formula; case; functional; remark; ¹⁷O QCC (C_Q) [MHz]
underdense amorphous InGaZnO4 of density 5.24 g/cm³; "O atom (bonded to 2 Ga and 1 Zn; 3.58 Å from the defect) at interstitial H (charge -1; as H on metal; nearest metals Zn at 1.7 Å, Zn at 1.8 Å, Zn at 2.9 Å, In at 3.0 Å and Ga at 3.6 Å)"; HSE06 on r²SCAN geometries; "such values missed their lab check; a learned potential made the glass; usually not the lowest form at this charge; includes a lasting rearrangement of the glass"; 4.48
amorphous oxide of In and Zn in the atomic ratio 2:1; O atom (bonded to 3 In and 1 Zn at 1.94 to 2.14 Å), no defects, quench #2; HSE06 on r²SCAN geometries; "such values missed their lab check; a learned potential made the glass"; -1.17
amorphous InGaZnO_x (In/Ga/Zn molar ratio 5/1/3); O atom (bonded to 2 In and 1 Zn at 1.86 to 2.07 Å), no defects, quench #4; HSE06 on r²SCAN geometries; "such values missed their lab check; a learned potential made the glass"; 4.27
amorphous oxide of In and Zn in the atomic ratio 1:1; O atom (bonded to 3 In and 1 Zn at 2.13 to 2.24 Å), no defects, quench #3; LAK on r²SCAN geometries; "such values missed their lab check; a learned potential made the glass"; -1.89
amorphous InGaZnO_x (In/Ga/Zn molar ratio 1/3/6); "O atom (bonded to 1 Ga and 3 Zn; 3.06 Å from the defect) at interstitial H (charge -1; as a hydroxyl; nearest metals Zn at 2.5 Å, Ga at 2.5 Å, In at 2.6 Å, Zn at 2.6 Å and Zn at 2.9 Å)"; LAK on r²SCAN geometries; "such values missed their lab check; a learned potential made the glass; metals trap two of the electrons, and in HSE06 such forms are almost never as stable as charge +1; includes a lasting rearrangement of the glass; the sign means little, as η is near 1"; -2.18
amorphous InGaZnO_x (In/Ga/Zn molar ratio 3/1/1); O atom (bonded to 3 In and 1 Zn at 2.03 to 2.27 Å), no defects, quench #3; LAK on r²SCAN geometries; "such values missed their lab check; a learned potential made the glass"; 3.03